Task: estimate the HISS result for interstitial H near the interface of HfO2 on Ge(001) (2.3 Å into the Ge from interface 2, the lower (001) face of Ge against HfO2, bonded to 2 Ge at charge +1, bonded to 1 Ge at charge -1) (remark: one site in one model; a metastable level in HSE06; the same calculation in HSE06 missed its lab check).
Answer: transition level above valence band of Ge (+1/0) 0.58 eV

Task: estimate the r²SCAN result for three-coordinate Sb bonded to three Ge atoms in place of a dangling-bond Ge near the GeO2/Ge(001) boundary (1.4 Å from interface 2 on the Ge side) (remark: one site in one model; one charge is only metastable; an unsure charge correction; the same calculation in HSE06 missed its lab check).
Answer: transition level above valence band of Ge (0/-2) 0.57 eV